DFT results

hydroxylated (111) surface of bixbyite-type Y$_{2}$O$_{3}$ with a bridging OH coverage of 3.1 nm⁻², surface Y atom (bonded to 5 O, and to O of the adsorbate; 1.5 Å below the adsorbate-free surface's top heavy atom) beside reacted EtOH (split into C2H5O (on Y) and H (on O)), adsorbed at an areal density of 0.52/nm²
functional: r2SCAN ΔSCF on r2SCAN+rVV10 geometries
remark: its lab check passed, but had no case like this; other products may be lower; less sure for a transition metal in a compound
XPS chemical shift of Y 3d5/2 from the substrate component: 0.17 eV
initial-state contribution to the Y 3d5/2 core-level shift relative to the substrate peak: 0.12 eV
final-state contribution to the Y 3d5/2 core-level shift relative to the substrate peak: 0.05 eV